DFT results

Compound, Symmetry, System, Theory, Average surface energy of the two slab faces [J m⁻²], Isotropic part of the mean tensile surface stress [N/m]
Zr3O, P6322, "(0001) surface, ending in 3 Zr over O and, on the other side, ending in O over 3 Zr", r2SCAN, 1.86, 0.8